Simulation summary

Task: estimate the r²SCAN result for the C-N interstitial pair in Co [Fm-3m] (108-site supercell, C–N distance 4.32 Å, no shared host neighbors, C coordinated by 6 Co and N by 6 Co).
Answer: magnetic moment on the C atom 0.15 μ_B and magnetic moment on the N atom 0.02 μ_B